## m-hafnia, carbon incorporated on the oxygen sublattice next to a missing oxygen atom, 4-fold Hf-coordinated O site (mean distance 2.20 Å) and 3-fold Hf-coordinated O site (mean distance 2.08 Å), total magnetic moment 1 μB for q = +3 and 0 μB for q = +2, metastable configuration for q = +3
DD-r2SCAN results
remark: it has rearranged away from the named sites; one charge is never the lowest (negative U); such values missed their lab check
emission width at 0 K (electron capture at charge +3): 0.48 eV

## 4H-SiC (space group P63mc), Mg on Si's site next to interstitial H, on the quasi-cubic site of Si, net spin 1 μB at charge 0 and 0 μB at charge -1
HSE06 results
remark: such values missed their lab check
emission width at 0 K (electron capture at charge 0): 0.41 eV